At the optB88-vdW level, Pd<sub>2</sub>Cs<sub>4</sub>Te<sub>3</sub>Se [Cmc2<sub>1</sub>] (Cm-type order, 50% pairs of dissimilar atoms) (remark: doubtful: it includes the strain energy of another functional's geometry) shows a formation energy from the elements of -0.88 eV per atom.
At the CHGNet 0.3.0 (machine-learned potential) level, In<sub>4</sub>Pt<sub>3</sub>Pd [Im-3m] (+0.75% uniaxial strain parallel to [110]) shows an atomic volume of 18.1 Å³/atom.
According to TM, C6H18BGaO [P21/c] (remark: doubtful) has a direction-averaged hole mass m<sub>h</sub> (harmonic mean) of 4.543 m₀.
At the DFT-PBEsol level, Sm2ZnSi [P4/mmm] shows a calculated energy band gap of 0.00 eV.